First-principles data

| crystal | system | theory | remark | initial-state Bader charge of Cl (no core hole) [e] | net Bader charge of the core-ionized chlorine atom, core-hole charge included [e] | change in adsorbate Bader electron population from the ground state to the core-hole state (overestimates electron transfer) |
|---|---|---|---|---|---|---|
| W(110) surface with a 1/2 ML (2×1) oxygen overlayer in threefold sites | Cl atom (bonded to 3 W of the surface) of the adsorbed product of the step MoO2Cl2 → MoO2Cl* + Cl*, areal coverage of 0.88 per square nanometer | r2SCAN on r2SCAN+rVV10 geometries | the product may have lower forms | -0.54 | -0.03 | 0.55 |